Calculated properties

Crystal, Space group, Case, Theory, Result, expt.
fluorite CdF2, -, "(111) face, 19.0 Å film", DFT-PBE, electron affinity 5.25 eV, "CdF2 (fluorite, Fm-3m): electron affinity 4 eV (single crystal, photoemission yield)"
tetragonal NaCuO, I4/mmm, -, MACE-MPA-0 (machine-learned potential), energy of formation -1.10 eV per atom, -